Simulation summary

single Ta_Si defect 1.9 Å beneath the Si-terminated TaSi2(10-12) surface by BEEF-vdW on rescaled rev-vdW-DF2 geometries (remark: the same calculation in rev-vdW-DF2 missed its lab check on pure metals) => substitution energy (Ta taken from solid Ta, Si returned to solid Si) 1.77 eV, segregation energy (from the like site 4.2 Å deep, negative if this site is favored) -0.07 eV
B4 zinc oxide, Ca replacing Zn, neutral charge state, isotropic average by r²SCAN + T-matrix and Boltzmann transport (remark: this method missed its lab check) => threshold defect concentration (lowering the lattice thermal conductivity at 300 K by 10%) 3.2e+19 cm⁻³, threshold defect concentration (lowering the lattice thermal conductivity at 300 K by 50%) 5.7e+20 cm⁻³
bare α-Al2O3(0001) slab, ordered monolayer of the thiol C11H24S (R-SH → RS* + H*, R = undecyl, H* on a surface anion), grafting density 5.11 molecules/nm², 1 per simulation cell by optB88-vdW on rev-vdW-DF2 geometries (remark: not checked against measurements) => reaction energy per molecule (from the uncoated surface and the gas, negative if favourable) -2.66 eV
m-zirconia, O vacancy defect, charge -1, spin 1/2, on the O site with 4 Zr at a mean 2.21 Å, about C1 symmetry, nucleus: Zr with 6 O at 2.10 to 2.29 Å, with the most spin by r²SCAN on HSE06 geometries (remark: hardly checked against measurements for such a metal; much of the isotropic part may be the PAW potential's error; the isotropic part is numerically unsure by about 3 MHz; the orbital term is left out, and may be large; the isotropic part lacks core polarization; in a test radical the isotropic part was over 25% off the all-electron value) => isotropic ⁹¹Zr hyperfine coupling a 24.0 MHz
amorphous mixed oxide of indium, gallium and zinc in the atomic proportions 2:1:1, In atom (neighbours O at 2.19, 2.20, 2.21, 2.21, 2.23 and 2.29 Å; nearest metal Zn at 3.25 Å; 3.28 Å from the defect) at interstitial H (charge 0; as H on metal; nearest metals Zn at 1.8 Å, Zn at 1.9 Å, In at 2.0 Å, Zn at 2.4 Å and Ga at 3.2 Å) by HSE06 on r²SCAN geometries (remark: a learned potential made the glass; this method's Ga and In couplings were 30 to 70% too small in two measured radicals; the isotropic part lacks core polarization; this form is never the stable one in HSE06) => isotropic ¹¹⁵In hyperfine coupling -35.6 MHz, principal ¹¹⁵In hyperfine value (smallest in size) -34.9 MHz, principal ¹¹⁵In hyperfine value (middle in size) -35.6 MHz, principal ¹¹⁵In hyperfine value (largest in size) -36.2 MHz
amorphous mixed oxide of indium, gallium and zinc in the atomic proportions 3:1:1, O atom (bonded to 1 In, 1 Ga and 1 Zn at 1.88 to 2.12 Å), non-defective cell, melt-quench realization 1 by LAK on r²SCAN geometries (remark: such values missed their lab check; a learned potential made the glass) => quadrupole coupling C_Q of ¹⁷O 5.33 MHz
perovskite polymorph of SrZrO3, epitaxial (001) film, in-plane biaxial strain of +1%, orthorhombic Pnma, pseudocubic a ≤ b, monodomain, 0 K, strain held fixed by r²SCAN+rVV10 with PBEsol's Born charges and ε∞ (remark: not checked against measurements) => mean static permittivity 37.0, static permittivity normal to the film 33.7, static permittivity along a 38.7, static permittivity along b 38.7, static permittivity along c 33.7
Ni2Al3 (P-3m1), Co replacing Ni by DFT (r2SCAN) => relaxation volume (180-site supercell) -0.5 Å³, distance from the defect atom to the nearest Al atom 2.39 Å, Bader charge of the Co defect atom -3.29 e
an isolated pair of neutral Li and W atoms, lowest electronic state found, relative to the separate atoms by scalar-relativistic Hartree-Fock (remark: not checked against measurements) => interaction energy (0.4 Å apart) 700.2 eV, interaction energy (0.45 Å apart) 503.8 eV, interaction energy (0.5 Å apart) 369.4 eV, interaction energy (0.6 Å apart) 209.9 eV
wurtzite GaN with Zn on 12.5% of the cation sites and Mo on 4.17% of the cation sites, stress-free, one quasi-random Ga40Zn6Mo2N48 cell by hybrid DFT (HSE06) (remark: this method missed its lab check) => calculated band gap (counting any defect levels) 1.7 eV
gas-phase electron-impact dissociative ionization e + VO2Br → VOBr⁺ + O + 2e by ωB97M-V//ωB97X-D3(BJ) (remark: not checked against measurements; unsure, as CCSD(T) disagrees) => thermochemical threshold energy at 0 K 13.75 eV
rutile TiO2 (P42/mnm), vacancy of O, charge 0, spin 1, about C1 symmetry, nucleus: O with 3 Ti at 1.75 to 2.03 Å, 5.78 Å from the atom with the most spin by r²SCAN on HSE06 geometries (remark: in a test radical the isotropic part was over 25% off the all-electron value) => isotropic ¹⁷O hyperfine coupling a 1.87 MHz, axial ¹⁷O hyperfine coupling b (A∥ = a + 2b) -0.85 MHz
amorphous In-Ga-Zn oxide (In:Ga:Zn = 4:2:3), Ga atom (bonded to 4 O; 3.42 Å from the defect) at interstitial H (charge -1; as H on metal; nearest metals In at 2.0 Å, In at 2.0 Å, In at 2.3 Å, Zn at 3.0 Å and Zn at 3.0 Å) by DFT (r2SCAN) (remark: such values missed their lab check; a learned potential made the glass; usually not the lowest form at this charge; includes a lasting rearrangement of the glass) => quadrupole coupling C_Q of ⁷¹Ga 20.6 MHz, field-gradient asymmetry η 0.49
reaction MoOCl4(g) + 2 CH3OH(g) → Mo(s) + 2 HCHO(g) + 1/2 O2(g) + 4 HCl(g) by optB88-vdW//rev-vdW-DF2 (remark: this method missed its lab check, putting depositions too far uphill) => electronic reaction energy 5.76 eV, reaction free energy with each gas at 1 bar (200 °C) 2.97 eV, reaction free energy with each gas at 1 bar (300 °C) 2.50 eV, reaction free energy with each gas at 1 bar (400 °C) 2.03 eV
the reaction CCN* → CN* + C* on Al/Sc-terminated Al3Sc(111) by RPBE//rev-vdW-DF2 => activation barrier from the adsorbed reactant 1.70 eV
YNi4Si (Cmmm), r²SCAN geometry, c < a < b setting by hybrid DFT (HSE06) => product ρλ of resistivity and mean free path (constant mean free path, along a) 17.3 ×10⁻¹⁶ Ω m², product ρλ of resistivity and mean free path (constant mean free path, along b) 9.77 ×10⁻¹⁶ Ω m², product ρλ of resistivity and mean free path (constant mean free path, along c) 10.9 ×10⁻¹⁶ Ω m², product ρλ of resistivity and mean free path (constant mean free path, from the conductivity's mean over directions) 11.9 ×10⁻¹⁶ Ω m²
amorphous mixed oxide of indium, gallium and zinc in the atomic proportions 3:1:2, In atom (bonded to 6 O at 2.18 to 2.26 Å), non-defective cell, melt-quench realization 2 by DFT (r2SCAN) (remark: such values missed their lab check, which had only other elements; a learned potential made the glass) => quadrupole coupling C_Q of ¹¹⁵In 101 MHz, field-gradient asymmetry η 0.52
bare TiSi2 (C54) (001), MoO2Cl2 adsorbed on a full inhibitor layer of acetylacetone (enol) (bound by Hacac → C5H7O2* + H*; 2.6 per nm²), less one molecule per cell,, 1.57 nm² periodic slab model by r²SCAN+rVV10 (remark: not checked against measurements; the slab has a lower form) => molecular adsorption energy (negative if bound) -4.23 eV
amorphous mixed oxide of indium, gallium and zinc in the atomic proportions 5:1:6, In atom (neighbours O at 2.08, 2.10, 2.18 and 2.35 Å; H at 1.78 Å; nearest metal Zn at 3.07 Å; 1.78 Å from the defect) at an O vacancy holding one H (charge 0; as H on metal; the missing O was bonded to 2 In and 2 Zn; nearest metals In at 2.0 Å, Zn at 2.0 Å, In at 2.2 Å, Zn at 2.7 Å and Ga at 3.6 Å) by DFT (r2SCAN) (remark: not checked against measurements; a learned potential made the glass; this method's Ga and In couplings were 30 to 70% too small in two measured radicals; the isotropic part lacks core polarization; this form is never the stable one in HSE06) => isotropic ¹¹⁵In hyperfine coupling -115 MHz, principal ¹¹⁵In hyperfine value (smallest in size) -97.0 MHz, principal ¹¹⁵In hyperfine value (middle in size) -121 MHz, principal ¹¹⁵In hyperfine value (largest in size) -127 MHz
Lu adatom on Al-terminated L12 Al3Lu(110), most stable bulk-truncated termination by DFT-PBEsol (remark: the same calculation in r2SCAN missed its lab check on pure metals' adatoms; its lowest form is Lu on Al's site plus Al adatom; a lower path may exist; this ideal face wouldn't be stable in equilibrium) => migration barrier (along [001]) 0.94 eV, activation energy of diffusion, formation plus migration (along [001], stoichiometric crystal at 300 °C) 1.79 eV, saddle-point energy relative to the unreconstructed defect (along [001]) 0.91 eV
missing O atom with 2 H atoms added, near the boundary of amorphous HfO2 on amorphous In3GaZn2O8, distance from interface 1 into the amorphous HfO2: 0.1 Å by hybrid DFT (HSE06) (remark: one site in one model; the passivant doesn't stay bonded at the defect) => net spin moment (charge state +4) 0.00 μB
wurtzite-type AlN with boron substituted on 16.7% of the cation sites, (0001) thin film under +3% biaxial strain, one quasirandom Al40B8N48 supercell, monodomain state by DFT-PBEsol (remark: the same calculation in r2SCAN+rVV10 missed its lab check) => piezoelectric constant d33,f of a clamped film (along its normal) 8.01 pm/V
nickel monoaluminide (Pm-3m), pure shear stress on the (110) plane in the [001] direction by DFT (r2SCAN) => stiffness of the softest long-wavelength acoustic wave (at 14% shear strain) 16.4 GPa, stiffness of the softest long-wavelength acoustic wave (at 17.5% shear strain) 5.4 GPa
amorphous In2O3, In atom (neighbours O at 2.05, 2.10, 2.16 and 2.27 Å; nearest metal In at 3.13 Å; 2.23 Å from the defect) with the most spin in its sphere at an O vacancy (charge +1; the missing O was bonded to 4 In; nearest metals In at 1.9 Å, In at 2.2 Å, In at 2.3 Å, In at 2.6 Å and In at 3.6 Å) by DFT (r2SCAN) (remark: not checked against measurements; a learned potential made the glass; it may ionize in a larger cell; this method's Ga and In couplings were 30 to 70% too small in two measured radicals; the isotropic part lacks core polarization; this form is never the stable one in HSE06) => isotropic ¹¹⁵In hyperfine coupling 2028 MHz, principal ¹¹⁵In hyperfine value (smallest in size) 1957 MHz, principal ¹¹⁵In hyperfine value (middle in size) 1959 MHz, principal ¹¹⁵In hyperfine value (largest in size) 2167 MHz
amorphous In-Zn-O with In:Zn = 1:3, O atom (neighbours Zn at 1.96 Å (which has 4 O), Zn at 2.08 Å (4 O), In at 2.12 Å (6 O), In at 2.37 Å (5 O); 2.51 Å from the defect) at interstitial H (charge -1; as H on metal; nearest metals Zn at 1.7 Å, In at 1.9 Å, Zn at 2.6 Å, Zn at 2.8 Å and Zn at 3.2 Å) by LAK on r²SCAN geometries (remark: such values missed their lab check; a learned potential made the glass; usually not the lowest form at this charge) => quadrupole coupling C_Q of ¹⁷O 2.60 MHz, field-gradient asymmetry η 0.67
BH(OH)⁺ + OH⁻ channel in the electron-impact ion-pair dissociation of gas-phase BH(OH)2 by ωB97M-V//ωB97X-D3(BJ) (remark: not checked against measurements) => thermochemical threshold energy at 0 K 11.52 eV
methylated a-SiO2 representing SiOCH, with surface densities of 2.8 nm⁻² for Si-CH3 and 1.4 nm⁻² for OH, reaction O-H* + TaCl5 → O-TaCl4* + HCl, 1.45 nm² periodic slab model by r²SCAN+rVV10 (remark: one patch of a glass that a learned potential made; the slab may have a lower form) => Bader charge of the reacting O atom at the transition state -1.44 e, Bader charge of the reacting H atom at the transition state 0.51 e, Bader charge of the reacting Ta atom at the transition state 2.68 e, Bader charge of the reacting Cl atom at the transition state -0.51 e
a 3-atom Rh cluster on monolayer MoS2, lowest heaped or upright form by r²SCAN+rVV10 => shortest Rh-Rh distance within the cluster 2.50 Å, shortest distance to a surface S atom 2.15 Å, net Bader charge on the cluster 0.41 e, net Hirshfeld spin moment on the cluster 2.6 μB, adhesion energy against the free cluster frozen in this shape (positive if bound) 4.60 eV
bare Ru(0001), Hf(NO3)4 adsorbed on a full inhibitor layer of (dimethylamino)trimethylsilane (bound by SiMe3(NMe2) → SiC5H14N* + ½ H2; 1.9 per nm²), 1.57 nm² cell by transition-state theory on r²SCAN+rVV10 (remark: not checked against measurements; it binds more strongly between the inhibitors; the adsorbed precursor is ionized, so this holds only at about one per cell; with estimated vibrations) => log10 of the rate constant of molecular desorption in s⁻¹ (150 °C) 12.2
decomposition of surface-bound SiCl3CH2CHCH2 to surface-bound CH2CHCH2 and SiCl3 on silicon-terminated CoSi2(111) by harmonic transition-state theory on r²SCAN+rVV10//rev-vdW-DF2 (remark: the same calculation in rev-vdW-DF2 missed its lab check on barriers) => log10 of the forward rate constant in s⁻¹ (200 °C) -3.4, log10 of the forward rate constant in s⁻¹ (300 °C) -0.4, log10 of the forward rate constant in s⁻¹ (400 °C) 1.7, log10 of the backward rate constant in s⁻¹ (300 °C, per site at unit coverages) -9.4, log10 of the reaction probability per collision from the gas (300 °C) -12.3
heterostructure of monolayer BN on polar monolayer CuInP2Se6, commensurate √7×√7/1×1 stack, 19° relative rotation, matching strain applied to the polar layer, its dipole moment directed away from BN, which faces its copper-free side by HSE06 on r²SCAN+rVV10 geometries (remark: not checked against measurements) => valence band maximum relative to the vacuum above (at K in the supercell's folded zone) -6.424 eV, share of the valence band maximum on layer 1 from the bottom 100 %, share of the valence band maximum on layer 2 from the bottom 0.00 %, conduction band minimum relative to the vacuum above (at Γ in the supercell's folded zone) -4.673 eV, share of the conduction band minimum on layer 1 from the bottom 100 %, share of the conduction band minimum on layer 2 from the bottom 0.00 %
wurtzite GaN (P63mc), Co on Ga's site by r²SCAN with HSE06 band edges (remark: less sure for a partly filled d or f shell; the host's gap may be too narrow; this method missed its lab check) => transition level above valence band (+2/+1) 0.38 eV, transition level below conduction band (+2/+1) 2.83 eV, transition level above valence band (+1/0) 0.71 eV, transition level below conduction band (+1/0) 2.50 eV, transition level above valence band (0/-1) 1.80 eV, transition level below conduction band (0/-1) 1.42 eV